{"compound": "MgCd3O4", "space_group": "P-43m", "system": "Cl on O's site, in the growth that favours it most", "method": "r²SCAN with HSE06 band edges", "remark": "further charges may be stable", "formation energy with Fermi level in mid gap [eV]": -0.82}
{"compound": "tetragonal spinel magnesium manganite", "method": "DFT (r2SCAN)", "Curie Weiss temperature [K]": -268, "measured": "MgMn2O4 (spinel): Curie-Weiss temperature = -500 K"}
{"compound": "stannite Ag2CdS4Sn", "method": "GW (G0W0 from r²SCAN)", "calculated least direct gap [eV]": 1.50, "calculated band gap with spin-orbit coupling [eV]": 1.48, "calculated least direct gap with spin-orbit coupling [eV]": 1.48}
{"compound": "rhombohedral LAO", "space_group": "No. 167", "system": "fluorine at the oxygen position neighboring strontium at the lanthanum position (F_O–Sr_La)", "method": "PBE0", "transition level above valence band (+1/0) [eV]": 0.46}
{"compound": "CrGa3Ru4", "space_group": "No. 139", "method": "DFT (r2SCAN)", "mean spins by Hirshfeld partitioning (Cr) [μB]": 2.46}
{"compound": "Ir2Ti3V", "space_group": "No. 164", "system": "193Ir Mössbauer spectroscopy", "method": "DFT (r2SCAN)", "quadrupole splitting (Ir) [mm/s]": 0.25, "field gradient Vzz (Ir) [×10²¹ V/m²]": 1.63, "field gradient's asymmetry (Ir)": 0.00}
{"compound": "MgNa2PaTe4", "space_group": "No. 10", "method": "r²SCAN+rVV10", "field gradient Vzz (Mg) [×10²¹ V/m²]": 0.52, "field gradient's asymmetry (Mg)": 0.28, "quadrupole coupling size (Mg) [MHz]": 2.49, "highest NQR line (Mg) [MHz]": 0.736}
{"compound": "O5S2Sm2Ti2", "space_group": "No. 139", "system": "r2SCAN-optimized structure", "method": "G0W0 from r²SCAN", "remark": "4f levels left out", "calculated least direct gap [eV]": 2.36, "measured": "band gap = 2.0 eV (approximate value)"}